Calculated properties

crystal; system; theory; remark; 1σ of the In 3d CLS (N = 4 sites with In as that atom) [eV]
amorphous In-Zn-O with In:Zn = 1:2; nearest metal to an H on metal at interstitial H (charge -1); HSE06 ΔSCF on r2SCAN geometries; "not checked against measurements; a learned potential made the glass; most sites probably have a lower form"; 0.20